Crystal, Space group, System, Method, Result
Sr2ZrSnO6, C2/m, "neutral Zr_Sr, pure-element reservoirs, 30-atom supercell", r²SCAN, formation enthalpy 2.39 eV
Pd2AuSnSb, P3m1, "neutral V_Sb, periodic cell with 30 atoms", r²SCAN, density of electronic states g(E) within roughly 0.4 eV on either side of the Fermi level 0.349 states/eV per atom
YCu2O4, I41/a, "Gd substituting for Y, 1 in 4", r²SCAN, energy of substitution 0.36 eV
In3Ga5Sb8, Pmm2, -, SCAN, calculated electronic gap between occupied and empty levels 0.033 eV